{"formula": "amorphous Si₂₈B₆P₄O₇₅ (BPSG, 3 B : 2 P : 14 Si)", "case": "reaction Si-O + NH3 → Si-NH2 + H-O of one molecule with one Si-O bond, at one 1.65 Å bond picked for a low product, with the attacked Si bonded to 4 O, and the leaving O to 1 P and 1 Si at an angle of 137° to the bond, in the product", "xc": "r²SCAN+rVV10", "remark": "the glass is a bond-switching model", "Si···O separation of the attacked centre and the leaving atom [angstrom]": 3.72, "interatomic distance from the attacked Si center to the N of the reacting molecule [angstrom]": 1.67, "distance d(N–H) between the molecule's N and the H being transferred [angstrom]": 3.13, "d(O_leaving–H_transferred) [angstrom]": 1.01}
{"formula": "bare RuAl(110) surface", "case": "C atom (in C4H10AlO; bonded to 3 H and C; one of 2 alike) of reacted AlMe2(OiPr) (split into C4H10AlO (on Al and Ru) and CH3 (on Ru)), adsorbed at an areal density of 1.00/nm²", "xc": "PBEsol ΔSCF on r²SCAN+rVV10 geometries", "remark": "its lab check passed, but had no case like this; other products may be lower", "C 1s core-electron binding energy (CEBE) from EF on a scale anchored to one measured line [eV]": 284.65}
{"formula": "unsupported (101) nanosheet comprising 8 cationic layers of orthorhombic Pca21-Hf₀.₅Zr₀.₅O₂", "case": "polar axis c, Hf and Zr in alternate planes, with 1 × (O replaced by N on the positive face and O replaced by F on the negative face) per 37 Å² cell", "xc": "r²SCAN+rVV10", "remark": "not checked against measurements", "d_7,8 (cation layers numbered from the P+ surface) [angstrom]": 1.652}
{"formula": "sublimation 1/4 Zn4(C6H10NO2)4(Me)4(s) → ZnC7H13NO2(g) (C6H10NO2 has SMILES O=C([O-])N1CCCCC1)", "case": "molecular crystal in the P42/n structure, primitive cell of 2 formula units", "xc": "r²SCAN+rVV10//rev-vdW-DF2", "remark": "the same calculation in rev-vdW-DF2 missed its lab check on differences between like compounds", "electronic energy change on sublimation (no vibrational terms) [kJ/mol]": 153.2, "ΔH_sub(298 K) estimated as ΔE_static − 2RT [kJ/mol]": 148.3}
{"formula": "NH on fluorinated α-Al₂O₃(0001) with 15.3 bridging F/nm²", "case": "coverage 0.73 per nm², reacted: NHF (with F from the surface, on Al)", "xc": "rev-vdW-DF2//r²SCAN+rVV10", "remark": "not checked against measurements; other products may be lower", "adsorption energy with surface reaction, referenced to the gas-phase molecule (exothermic negative) [eV]": -0.63}
{"formula": "near-interface As dangling-bond trap with Al, Ga and In back bonds (one of each) for Al₂O₃ on As-terminated In₀.₅Ga₀.₅As(001)", "case": "1.1 Å into the In0.5Ga0.5As from interface 1, the upper As-terminated (001) face of In0.5Ga0.5As against Al2O3, total charge 0, reaction: among the atoms of As• + H2O, a step that breaks O-H and forms As-H", "xc": "HISS", "remark": "one path at one site in one model; a more direct path may be much lower; may include a change elsewhere in the stack; not checked against measurements", "transition-state energy, ETS, with the bare neutral dangling bond and H₂O in the gas phase as the energy zero [eV]": 0.06}
{"formula": "model SiOCH: methylated a-SiO₂, 2.8 Si-CH₃ nm⁻², 1.4 OH nm⁻²", "case": "reaction O-H* + RuCp2 → O-Ru(C5H5)* + CpH (RuCp2 = bis(cyclopentadienyl)ruthenium) at a full inhibitor layer of bis(dimethylamino)dimethylsilane (bound by SiMe2(NMe2)2 + H* → SiC4H12N* + C2H7N; 0.7 per nm²), simulation cell cross-section 1.45 nm²", "xc": "r²SCAN+rVV10", "remark": "not checked against measurements; one patch of a glass that a learned potential made; the slab may have a lower form", "ΔE‡ relative to the separated reactants [eV]": 1.90, "activation barrier from the adsorbed state [eV]": 2.52, "ΔETS = ETS(with inhibitor) − ETS(without inhibitor), best site on each surface [eV]": 0.55, "ΔE_rxn (separated reactants → adsorbed products) [eV]": 1.05, "reaction energy including product desorption, relative to the separated reactants [eV]": 2.62}
{"formula": "the reaction CH3OH* → CH3O* + H* on Mo(110) precovered with 7.1 F per nm²", "case": "1.12 nm² cell", "xc": "harmonic transition-state theory on RPBE//rev-vdW-DF2", "remark": "the barrier may be too high, as the path starts above the reactants' lowest state; the layer rearranges into a higher form than its reference, and a lower one may exist", "200 °C forward rate constant, log10(k/s⁻¹)": 8.6, "300 °C forward rate constant, log10(k/s⁻¹)": 9.5, "400 °C forward rate constant, log10(k/s⁻¹)": 10.1, "300 °C reverse rate constant per site at unit coverages, log10(k/s⁻¹)": 0.5}
{"formula": "La₂PBr₂", "sg": "P3̄m1", "case": "r2SCAN-relaxed structure", "xc": "LAK + Boltzmann transport with a constant mean free path", "remark": "not checked against measurements; without dispersion, so weakly bound layers or chains may lie too far apart", "orbital MR (B ⊥ I, Bλ = 100 T nm, three-axis average) [%]": 0.43, "orbital MR (B ⊥ I, Bλ = 1000 T nm, three-axis average) [%]": 30, "longitudinal orbital MR (three-axis average, field × mean free path = 100 T nm) [%]": 0.14, "longitudinal orbital MR (three-axis average, field × mean free path = 1000 T nm) [%]": 12}
{"formula": "monoclinic HfO₂(1̄11) hydroxylated to 2.3 bridged and 2.3 terminal OH groups/nm²", "case": "O atom (bonded to C and Si) of intact adsorbed (3-aminopropyl)triethoxysilane, adsorbed at an areal density of 0.76/nm²", "xc": "PBEsol ΔSCF on r²SCAN+rVV10 geometries", "remark": "not checked against measurements; partly dissociated, with a bond stretched by over 18%; a bond of the surface opens", "core-level O 1s binding-energy shift (relative to O bonded to C and Si in gaseous APTES) [eV]": -0.86}
{"formula": "BN", "sg": "F4̄3m", "case": "boron-site zinc", "xc": "r²SCAN", "remark": "this charge state isn't settled", "net atomic charge of Zn from Bader analysis, defect charge state +1 [e]": 1.22, "net atomic charge of Zn from Bader analysis, defect charge state -1 [e]": 1.14}
{"formula": "amorphous phase of In-Ga-Zn-O with 4:2:3 cation stoichiometry", "case": "O atom (of a hydroxyl; neighbours Zn at 2.02 Å (which has 4 O), In at 2.29 Å (6 O), Zn at 2.32 Å (5 O); H at 0.970 Å; 0.97 Å from the defect) at interstitial H (charge +1; as a hydroxyl; nearest metals Zn at 2.3 Å, Zn at 2.6 Å, Zn at 2.7 Å, In at 2.8 Å and In at 2.8 Å), 1 eV broadening applied, energy calibrant: measured ZnO peak", "xc": "r²SCAN with half a core hole", "remark": "such values missed their lab check; a learned potential made the glass", "oxygen K-edge XAS onset (0.25 Mb cross-section threshold) [eV]": 533.58, "normalized first moment of the O K-edge XAS spectrum over 528–548 eV [eV]": 539.81, "energy position of peak 1 of 3 in the O K-edge X-ray absorption near-edge structure [eV]": 536.2, "energy of the 2nd of 3 maxima in the oxygen K-edge X-ray absorption spectrum [eV]": 539.6, "O K-edge absorption peak energy (3rd of 3 peaks) [eV]": 542.2}
{"formula": "Nb(CH₃)₃Cl₂ + SiH₂ → Nb(SiH₂CH₃)(CH₃)₂Cl₂ (insertion, gas phase)", "xc": "ωB97M-V//ωB97X-D3(BJ)", "remark": "this method missed its lab check on transition metals' reaction enthalpies", "ΔH_rxn at 298 K [kJ/mol]": -238.0, "reaction free energy ΔG at 100 °C and 1 bar [kJ/mol]": -175.9, "reaction free energy ΔG at 200 °C and 1 bar [kJ/mol]": -159.6, "reaction free energy ΔG at 300 °C and 1 bar [kJ/mol]": -143.6, "reaction free energy ΔG at 400 °C and 1 bar [kJ/mol]": -127.7}
{"formula": "the aqueous cleavage of the Si-Cl bond of Si(SiH3)3-Cl (a cluster model of silicon after a halogen's etch) by F⁻", "case": "no further explicit waters, etchant at 1 mol/L, direct path with no adduct", "xc": "LC-ωPBE-D3(BJ)/SMD//B3LYP-D4", "remark": "this method missed its lab check; no saddle was found, so a constrained structure stands in for it; with so few waters the separated reactants lie too high, so the etchant seems too reactive", "relative free energy of the TS (Si-F formation and Si-Cl cleavage, separated reactants = 0, 25 °C) [kJ/mol]": 25.2}
{"formula": "amorphous phase of In-Ga-Zn-O with 1:3:2 cation stoichiometry", "case": "O atom (neighbours Ga at 1.83 Å (which has 5 O), Ga at 1.83 Å (3 O), Zn at 1.90 Å (4 O); 2.94 Å from the defect) at an O vacancy (charge +1; the missing O was bonded to 3 Ga; nearest metals Ga at 1.7 Å, Ga at 1.8 Å, Ga at 1.9 Å, Zn at 3.5 Å and Zn at 3.5 Å)", "xc": "r²SCAN", "remark": "not checked against measurements; a learned potential made the glass; this form is never the stable one in HSE06", "¹⁷O Fermi contact term [MHz]": -49.9, "¹⁷O HFC tensor principal value of least magnitude [MHz]": -39.4, "¹⁷O hyperfine coupling Ayy (intermediate-magnitude principal value) [MHz]": -39.7, "principal ¹⁷O hyperfine coupling constant of largest magnitude [MHz]": -70.7}
{"formula": "gas-phase C₂H₄⁺ formation via e⁻ + InBr₃(C₂H₄) → InBr₃ + C₂H₄⁺ + 2e⁻", "xc": "PBE0-D3(BJ)//ωB97X-D3(BJ)", "remark": "not checked against measurements", "thermodynamic threshold energy at 0 K [eV]": 10.74}
{"formula": "unsupported (001) nanosheet comprising 6 cationic layers of orthorhombic Pca21-HfO₂", "case": "polar direction [001], 1×2 periodicity, 2 each of OH⁻/H⁺ adsorbed on the positive/negative surface, 2 Hf-site In and 1 V_O, all per 52 Å² cell, dopants in the film's center", "xc": "r²SCAN+rVV10", "remark": "not checked against measurements", "ECN_av(In)": 5.7, "mean In–ligand bond length [angstrom]": 2.172, "avg. In partial charge (Bader) [e]": 1.97, "shortest In–In distance [angstrom]": 3.35, "minimum distance between In and the oxygen vacancy [angstrom]": 1.98, "average bond vector change in regions remote from the dopants [angstrom]": 0.14}
{"formula": "nitrogen incorporated in place of oxygen in an amorphous oxide of In, Ga and Zn in the atomic ratio 3:1:2", "case": "O site, original bond lengths Ga–O 1.88 Å, Zn–O 1.98 Å, In–O 2.11 and 2.27 Å", "xc": "HSE06 (relaxed in HSE06)", "remark": "a learned potential made the glass; not checked against measurements, and a related check on crystals missed; one site in one model; may include the glass's own relaxation", "ε(+1/−1) − Ev [eV]": 1.27}
{"formula": "an extra Cu atom in amorphous Ge2As3Se5", "case": "charge +1, Fermi level at mid-gap, mean over cells' lowest sites", "xc": "PBEsol on r²SCAN geometries", "remark": "not checked against measurements; a learned potential made the glass; the guest binds to a flaw of the glass in some cells", "insertion energy relative to bulk Cu [eV]": 0.07, "solution energy referenced to the isolated Cu atom [eV]": -4.01}
{"formula": "2-atom molybdenum nucleus on clean TiN(111) (Ti-terminated)", "case": "lowest-energy isomer identified, without surface reaction", "xc": "RPBE", "remark": "the same calculation in r2SCAN+rVV10 missed its lab check; the program warned about an electronic state; the slab's magnetism may be an artefact", "Eb/n relative to isolated adatoms (positive = attractive) [eV]": 0.73, "reaction energy for cluster(N) → cluster(N−1) + isolated adatom, all adsorbed [eV]": 1.46, "E/atom above the bulk metal [eV]": 1.00, "binding energy per atom relative to free atoms (positive = bound) [eV]": 4.65}
{"formula": "HfSiO4", "sg": "I41/amd", "case": "vacancy of Si, net spin 4 μB at charge +2 and 3 μB at charge +1, in a metastable form at charge +1", "xc": "HSE06", "remark": "the same atoms are lower as another defect; such values missed their lab check", "full width at half maximum of the emission band at 0 K for electron capture at charge +2 [eV]": 0.54}
{"formula": "one Cr atom on free-standing single-layer h-BN with a one-ring hole of six atoms, mono-H-terminated at its 6 rim atoms", "xc": "HSE06+rVV10 on r²SCAN+rVV10 geometries", "remark": "not checked against measurements", "through-sheet diffusion barrier from where the atom lands [eV]": 1.18}
{"formula": "C solute at an interstitial site of the Σ27 (1 4̄ 1)/(1̄1 4̄ 5) asymmetric boundary in fcc Rh, 35.4°", "case": "site 3 of 129, sorted from most to least stable with an ML potential, 1.09 solute atoms nm⁻²", "xc": "GGA-PBEsol", "remark": "not checked against measurements", "impurity segregation energy from the most stable site in the rhodium bulk (negative if the impurity is bound) [eV]": -0.97}
{"formula": "Zr single atom on freestanding graphene with a V6 hole (one C6 ring removed) edged by 6 substitutional O atoms", "xc": "r²SCAN+rVV10", "remark": "this method missed its lab check; a lower state that displaces an atom of the sheet isn't counted", "E_sheet + E_free atom − E_sheet+atom at the most stable site [eV]": 5.22, "formation energy at the most stable site, referenced to bulk Zr [eV]": 0.74, "ΔE_min (ref. adatom on pristine sheet) [eV]": -3.35}
{"formula": "7-cation-layer free-standing (0001) slab of hexagonal wurtzite AlN (P63mc)", "case": "2×2 lateral cell of 33 Å², positive face decorated with OH⁻ and negative face with H⁺, 3 per face per cell", "xc": "r²SCAN+rVV10", "remark": "not checked against measurements; sensitive to the arrangement of H; the k-mesh can miss a band edge", "χ (bulk CBM, P⁺ surface) [eV]": 1.09, "electron affinity χ of the negatively poled surface, referenced to the bulk conduction band minimum [eV]": -0.79}
{"formula": "the gas-phase dissociative ionization e⁻ + InMe2(AsH3) → InMe(AsH3)⁺ + CH3 + 2 e⁻", "xc": "CCSD(T)//ωB97X-D3(BJ)", "remark": "not checked against measurements", "thermodynamic threshold energy at 0 K [eV]": 8.08}
{"formula": "phosphosilicate glass (PSG) with P:Si = 1:8 (Si₃₂P₄O₇₄ model)", "case": "one HCl molecule", "xc": "transition-state theory on r²SCAN on r²SCAN+rVV10 geometries", "remark": "not checked against measurements; the glass is a bond-switching model; may hold only below about 10^5 Pa; for the intact gas, which may also react with the glass; uncertain by an order of magnitude or more; a real film may be far more permeable; in some cells a lower path may be missing", "common logarithm of the infinite-dilution permeability in mol m⁻¹ s⁻¹ Pa⁻¹ at T = 25 °C (median of 5 supercells)": -39.4}
{"formula": "Sc-doped rocksalt GaN with 41.7% of the cation sites substituted", "case": "fully relaxed Ga₂₈Sc₂₀N₄₈ supercell, one special quasi-random structure", "xc": "GGA-PBEsol", "remark": "the same calculation in r2SCAN+rVV10 missed its lab check", "energy referenced to the wurtzite polymorph [meV per formula unit]": 198.9}
{"formula": "bixbyite In2O3", "sg": "Ia-3", "case": "Zr on In's site next to interstitial O, charge +1, on the In site with 6 O at 2.13 to 2.23 Å, atom: Zr with 7 O at 2.09 to 2.21 Å, part of the defect", "xc": "PBEsol ΔSCF on r²SCAN geometries", "remark": "such values missed their lab check, which had only other elements", "Zr 3d BE shift referenced to the zirconium-on-indium defect with charge +1 [eV]": -0.15}
{"formula": "isolated Y⁰–Au⁰ atom pair", "case": "lowest-lying electronic state obtained", "xc": "scalar-relativistic r²SCAN", "HOMO energy at 0.35 Å [eV]": -4.46, "HOMO energy at 0.4 Å [eV]": -2.70, "HOMO energy at 0.45 Å [eV]": -3.04, "HOMO energy at 0.5 Å [eV]": -2.56, "HOMO energy at 0.6 Å [eV]": -2.71, "HOMO energy at 0.7 Å [eV]": -3.23}
{"formula": "clean tungsten (110) surface", "case": "reaction Hf(NMe2)4 → C8H23HfN4* + H* (by C-H scission; Hf(NMe2)4 = tetrakis(dimethylamido)hafnium) at a full inhibitor layer of acetylacetone (enol) (bound by Hacac → C5H7O2* + ½ H2; 2.7 per nm²), less one molecule per cell,, simulation cell cross-section 1.48 nm²", "xc": "rev-vdW-DF2//r²SCAN+rVV10", "remark": "not checked against measurements", "ΔE‡ relative to the separated reactants [eV]": -0.33, "activation barrier from the adsorbed state [eV]": 0.40, "ΔETS = ETS(with inhibitor) − ETS(without inhibitor), best site on each surface [eV]": 2.71, "ΔE_rxn (separated reactants → adsorbed products) [eV]": -1.13}
{"formula": "appearance of F⁺ from gaseous RhF₃ under electron impact (co-products: RhF₂ + 2 e⁻)", "xc": "r²SCAN-D4//ωB97X-D3(BJ)", "remark": "not checked against measurements", "thermodynamic threshold energy at 0 K [eV]": 20.62}